DFT results

- KBrF4 (I4/mcm), neutral potassium vacancy, 24 atoms per supercell, pure elements as reference: LDA (remark: doubtful: it includes the strain energy of another functional's geometry) defect formation energy 6.24 eV